Q: What does TM give for a (100)-oriented surface of BaAg2Zn2 (I4/mmm) (thickness t = 9.4 Å)?
A: The DOS within ~0.2 eV of EF is 0.485 states/eV per atom.

Q: What does DFT-r2SCAN give for a (110)-oriented surface of Pd2AuCu3 (P4/mmm) (thickness t = 6.4 Å)?
A: The DOS within ~0.2 eV of EF is 0.325 states/eV per atom.

Task: estimate the HSE12s result for the (100) surface of MgTi2Pt2 (P4/mbm) (11.3 Å film).
Answer: DOS within ~0.2 eV of EF 0.517 states/eV per atom

Q: What does DFT-HSE06 give for a (101)-oriented surface of SrNi2Ga2 (I4/mmm) (thickness t = 11.5 Å)?
A: The DOS within ~0.2 eV of EF is 0.414 states/eV per atom.

Q: What does DFT-PBEsol give for Y2RhSn (P21/m)?
A: The DOS within ~0.2 eV of EF is 0.510 states/eV per atom.

Task: estimate the DFT-r2SCAN result for a film with its surfaces parallel to the (001) planes of NbV2Ga2 (~10 Å thick ({110} of the parent tetragonal lattice)).
Answer: DOS within ~0.2 eV of EF 0.690 states/eV per atom, spin polarisation in the vicinity of the Fermi level 12.05 % and highest spin moment of any atom 2.045 μB

Task: estimate the DFT-PBEsol result for a (10-10)-oriented surface of Y2Pt3Cu (P63/mmc) (thickness t = 9.4 Å).
Answer: DOS within ~0.2 eV of EF 0.550 states/eV per atom

Q: What does DFT-r2SCAN give for a (100)-oriented surface of TiVGe (Pnma) (thickness t = 13.2 Å) (remark: doubtful: the cells may be in different spin or electronic states, so their differences needn't come from the stated change)?
A: The DOS within ~0.2 eV of EF is 0.698 states/eV per atom.

Task: estimate the r2SCAN+rVV10 result for Sn3Ge4C (P3m1).
Answer: DOS within ~0.2 eV of EF 0.119 states/eV per atom

Q: What does rVV10 give for a two-dimensional (2D) nanosheet of ordered Hf0.5Zr0.5S1.25Te0.75 (Pm) (2-layer)?
A: The DOS within ~0.2 eV of EF is 0.117 states/eV per atom.

Task: estimate the DFT-PBEsol result for a (10-10)-oriented surface of BaNi2Ge (P63/mmc) (thickness t = 10.7 Å) (remark: doubtful).
Answer: DOS within ~0.2 eV of EF 0.736 states/eV per atom

Q: What does DFT-PBEsol give for a (10-10)-oriented surface of Ti4Ru (R-3m) (thickness t = 7.7 Å)?
A: The DOS within ~0.2 eV of EF is 1.353 states/eV per atom.

Q: What does DFT-HSE06 give for the (100) surface of Pd6Au2Ag (C2/m) (8.4 Å film)?
A: The DOS within ~0.2 eV of EF is 0.719 states/eV per atom.

Q: What does DFT (LDA) give for Ir4Co5 (I4/mmm)?
A: The DOS within ~0.2 eV of EF is 1.548 states/eV per atom, the spin polarisation in the vicinity of the Fermi level is -0.53 % and the highest spin moment of any atom is 1.121 μB.

Q: What does DFT-HSE06 give for a (100) film of CaIr2GaSi (about 8 Å thick (on the ordered crystal's own axes), with Sr for the outermost Ca) (remark: doubtful)?
A: The DOS within ~0.2 eV of EF is 0.312 states/eV per atom.

Q: What does DFT (LDA) give for CaZn2Si2 (I4/mmm)?
A: The DOS within ~0.2 eV of EF is 0.208 states/eV per atom.

Q: What does HSE03 give for the (001) surface of Nb2V2C3 (C2/m) (14.9 Å film)?
A: The DOS within ~0.2 eV of EF is 0.397 states/eV per atom.

Task: estimate the DFT-HSE06 result for a (010)-oriented surface of Sr2PtZn (Amm2) (thickness t = 8.9 Å) (remark: doubtful).
Answer: DOS within ~0.2 eV of EF 0.371 states/eV per atom

Q: What does GAM give for Sc4IrCoNi2 (R-3m)?
A: The DOS within ~0.2 eV of EF is 0.637 states/eV per atom.

Task: estimate the DFT-HSE06 result for a (11-20)-oriented surface of ordered InP0.6As0.4 (R-3m) (thickness t = 5.8 Å).
Answer: DOS within ~0.2 eV of EF 0.407 states/eV per atom

Task: estimate the optPBE-vdW result for YNiCu (Pmma).
Answer: DOS within ~0.2 eV of EF 0.634 states/eV per atom

Q: What does DFT-HSE06 give for the (100) surface of Mg5Sb (Cmmm) (4.4 Å film)?
A: The DOS within ~0.2 eV of EF is 0.434 states/eV per atom.

Task: estimate the r2SCAN+rVV10 result for Ag2RhBr6 (P-31m).
Answer: DOS within ~0.2 eV of EF 0.940 states/eV per atom

Task: estimate the DFT-r2SCAN result for a (110)-oriented surface of LaZrPd2 (P4/mmm) (thickness t = 4.7 Å).
Answer: DOS within ~0.2 eV of EF 1.169 states/eV per atom

Q: What does vdW-DF-cx give for the (11-20) surface of LuBiO2 (R-3m) (3.4 Å film)?
A: The DOS within ~0.2 eV of EF is 0.332 states/eV per atom.

Task: estimate the DFT-HSE06 result for BaSr2Zn4 (Immm).
Answer: DOS within ~0.2 eV of EF 0.733 states/eV per atom

Task: estimate the r2SCAN+D3(BJ)-ATM result for a (010)-oriented surface of LaYPd2In4 (Amm2) (thickness t = 6.8 Å).
Answer: DOS within ~0.2 eV of EF 0.666 states/eV per atom

Q: What does DFT-r2SCAN give for a (100)-oriented surface of PdAuSn6Sb2 (C2) (thickness t = 11.6 Å)?
A: The DOS within ~0.2 eV of EF is 0.382 states/eV per atom.

Task: estimate the DFT-r2SCAN result for a film with its surfaces parallel to the (100) planes of Zr2Sn (approximately 8 Å thick, with Al on the outermost Sn sites).
Answer: DOS within ~0.2 eV of EF 1.262 states/eV per atom

Task: estimate the DFT-HSE06 result for the (100) surface of WPtNi2 (I-4m2) (5.5 Å film).
Answer: DOS within ~0.2 eV of EF 0.626 states/eV per atom

Q: What does r2SCAN+SOC give for the (10-10) surface of Ti2Rh3Cu (P-3m1) (11.1 Å film)?
A: The DOS within ~0.2 eV of EF is 0.589 states/eV per atom.

Task: estimate the DFT-HSE06 result for a (11-20)-oriented surface of Sc4PtNi3 (R-3m) (thickness t = 8.9 Å) (remark: doubtful).
Answer: DOS within ~0.2 eV of EF 0.398 states/eV per atom